Task: estimate the GGA-PBEsol result for LaY3Hf2Zr2O14 (C2/m, No. 12).
Answer: energy of mixing from LaY3Hf4O14 and LaY3Zr4O14 in the R-3m structure -0.028 meV/atom